DFT results

Ta (Im-3m), randomly placed P atoms on Ta sites, 6.0 per 100 lattice sites / DFT (PBEsol) / minimum P–P nearest-neighbor distance: 3.21 Å / d$_{min}$(P–Ta): 2.43 Å / minimum Ta–Ta nearest-neighbor distance: 2.64 Å